According to r²SCAN, oxygen interstitial (O_i) in a-In-Ga-Zn-O with In:Ga:Zn = 3:1:2 (Fermi energy at the conduction band edge, ½O2 reference, site relaxing to an O–O peroxide dimer in the 0 charge state, with Ga at 1.89 Å and In at 2.25 Å on one end, two In at 2.29 and 2.31 Å on the other) (remark: a learned potential made the glass; not checked against measurements, and a related check on crystals missed; a single hole may be bound too weakly; one site in one model; a lower form of another sort isn't counted; the holes would rather be in the valence band) has a formation energy (charge -1) of 0.76 eV.
According to rev-vdW-DF2, Cu(111) with adsorbed CH2CC (remark: this method missed its lab check) has a formation energy (against CH4(g) and H2(g)) of 5.03 eV.
At the HSE06 (relaxed in HSE06) level, chlorine substituting for oxygen in amorphous InGaZnO4 generated with a cooling rate of 3 K/ps (n-type limit (E_F at the CBM), chemical potentials set by ½Cl2 and ½O2, original first shell of the O site: Ga at 1.84 Å, In at 2.06 and 2.12 Å) (remark: a learned potential made the glass; not checked against measurements; one site in one model; the ion has left its site, so it's more like an interstitial near a neutral vacancy; includes a lasting rearrangement of the glass) shows a formation energy (charge -1) of 3.71 eV.
At the r²SCAN level, Cl on O's site in amorphous Ga2O3 (at an O site originally bonded to Ga at 1.79 Å, Ga at 1.86 Å, Ga at 1.98 Å, Fermi level at the conduction band minimum, against ½Cl2 and ½O2) (remark: a learned potential made the glass; not checked against measurements; one site in one model) shows a formation energy (charge +1) of 3.38 eV.
At the RPBE//rev-vdW-DF2 level, Ru(cyclo[C(CHCH3)CHCHCHCH]) adsorbed on Al-terminated RuAl(100) precovered with 7.4 Al per nm² (1.07 nm² cell) (remark: the same calculation in rev-vdW-DF2 missed its lab check on clean surfaces) shows a formation energy (against Ru(s), CH4(g) and H2(g)) of 7.12 eV and a change in adsorption energy from the clean surface (positive if weaker) of -1.08 eV.
According to RPBE//rev-vdW-DF2, adsorbed MoO(OH)Br2 on β-phase Mo2N(001) with a mixed Mo–N termination (remark: the same calculation in rev-vdW-DF2 missed its lab check) has a formation energy (against Mo(s), HBr(g), H2O(g) and H2(g)) of -4.03 eV.
At the optB88-vdW//rev-vdW-DF2 level, Ni(cyclo[CCHCHCHCH]) adsorbed on Ni/Si-terminated NiSi(111) (remark: the same calculation in rev-vdW-DF2 missed its lab check) shows a formation energy (against Ni(s), CH4(g) and H2(g)) of 4.56 eV.
According to RPBE//rev-vdW-DF2, Mo(110) with adsorbed SiBr3 (remark: the same calculation in rev-vdW-DF2 missed its lab check; some starts fell apart, so it may be short-lived) has a formation energy (against HBr(g), SiH4(g) and H2(g)) of -2.27 eV.
At the rev-vdW-DF2 level, Ti(N(CH3)2) adsorbed on Si-terminated TiSi(210) (axes b < c < a) (remark: this method missed its lab check) shows a formation energy (against Ti(s), CH4(g), NH3(g) and H2(g)) of 1.28 eV.
According to r²SCAN+rVV10//rev-vdW-DF2, Ru(CH2CHCHCH)(PhEt) adsorbed on Ru(10-15) (PhEt: ethylbenzene) (remark: the same calculation in rev-vdW-DF2 missed its lab check) has a formation energy (against Ru(s), CH4(g) and H2(g)) of 8.40 eV.
According to optB88-vdW//rev-vdW-DF2, BN adsorbed on Ir(111) (remark: the same calculation in rev-vdW-DF2 missed its lab check) has a formation energy (against BH3(g), NH3(g) and H2(g)) of -0.43 eV.
At the HSE06 level, fluorine interstitial (F_i) in a-In-Ga-Zn-O with In:Ga:Zn = 1:1:4 (site where it relaxes to a fluoride ion in the -1 charge state, d(F–Ga) = 2.00 Å, d(F–Zn) = 2.14, 2.50 Å, E_F = E_C, μ_F = ½E(F2)) (remark: a learned potential made the glass; not checked against measurements; one site in one model) shows a formation energy (charge -1) of -3.09 eV.
At the optB88-vdW//rev-vdW-DF2 level, W((CH3)3CN)2(N(CH3)2) adsorbed on W(110) (remark: the same calculation in rev-vdW-DF2 missed its lab check) shows a formation energy (against W(s), CH4(g), NH3(g) and H2(g)) of 3.75 eV.
According to r²SCAN, the N dopant at the O site of amorphous Ga-Zn-O with cation ratio Ga:Zn = 2:1 (at an O site with original Ga–O bond lengths of 1.84, 1.86 and 1.87 Å, E_F at the CBM, referenced to ½N2 and ½O2) (remark: a learned potential made the glass; not checked against measurements, and a related check on crystals missed; a single hole may be bound too weakly; one site in one model) has a formation energy (charge 0) of 4.51 eV.
At the PBEsol on r²SCAN geometries level, the point defect Vac_C[0] in WC (space group No. 187) (remark: not checked against measurements) shows a formation energy (against diamond) of 2.65 eV.
According to HISS, hydrogen interstitial near the heterointerface of an amorphous HfO2 film on amorphous InGa3Zn2O8 (host a-InGa3Zn2O8, depth from interface 2: 1.2 Å, bonded neighbors: 1 O at q = +1, 2 Zn at q = -1, Fermi level: VBM of a-InGa3Zn2O8, reservoir: H2 molecules) (remark: one site in one model; not checked against measurements) has a formation energy (charge +1) of -3.88 eV.
At the optB88-vdW//rev-vdW-DF2 level, the HCO adsorbate on the Hf/N-terminated HfN(100) facet (remark: the same calculation in rev-vdW-DF2 missed its lab check; the program warned about an electronic state) shows a formation energy (against CH4(g), H2O(g) and H2(g)) of 0.68 eV.
According to optB88-vdW//rev-vdW-DF2, Ni(cyclo[C(CHCH3)CHCHCHCH])(EtCp) adsorbed on Ni(111) (remark: the same calculation in rev-vdW-DF2 missed its lab check) has a formation energy (against Ni(s), CH4(g) and H2(g)) of 12.04 eV.
According to rev-vdW-DF2, Cp adsorbed on Ni-terminated δ-Ni2Si(100) (axes b < a < c) (remark: this method missed its lab check) has a formation energy (against CH4(g) and H2(g)) of 4.49 eV.
According to optB88-vdW//rev-vdW-DF2, Al(Me-amd) adsorbed on Rh(111) (Me-amd: N,N'-dimethylacetamidinate) (remark: the same calculation in rev-vdW-DF2 missed its lab check) has a formation energy (against Al(s), CH4(g), NH3(g) and H2(g)) of 1.08 eV.
At the DD-PBE0 level, the N dopant at the O site of amorphous In-Zn-O with cation ratio In:Zn = 2:1 (at an O site with original In–O bond lengths of 2.09, 2.09 and 2.12 Å, E_F at the CBM, referenced to ½N2 and ½O2) (remark: a learned potential made the glass; not checked against measurements, and a related check on crystals missed; a single hole may be bound too weakly; one site in one model) shows a formation energy (charge 0) of 4.55 eV.
According to r²SCAN+rVV10//rev-vdW-DF2, the adsorbed Ta(NH2)Br5 species on the N-terminated (10-11) facet of ε-phase TaN (remark: the same calculation in rev-vdW-DF2 missed its lab check; some starts fell apart, so it may be short-lived) has a formation energy (against Ta(s), HBr(g), NH3(g) and H2(g)) of -8.77 eV.
According to HISS, interstitial O in amorphous In-Ga-Zn oxide (In:Ga:Zn = 2:3:1) (at a site where it rests at charge 0 as a peroxide ion, with O bonded to Ga at 1.93 Å, Ga at 1.96 Å, and O bonded to Ga at 2.00 Å, Ga at 2.07 Å, Fermi level at the conduction band minimum, against ½O2) (remark: a learned potential made the glass; not checked against measurements, and a related check on crystals missed; one site in one model; includes a lasting rearrangement of the glass) has a formation energy (charge -2) of -1.58 eV.
According to RPBE//rev-vdW-DF2, SiI2N(C(CH3)(NCH3))(CH3) adsorbed on Si-terminated NiSi2(111) (remark: the same calculation in rev-vdW-DF2 missed its lab check) has a formation energy (against CH4(g), NH3(g), SiH4(g), HI(g) and H2(g)) of 4.16 eV.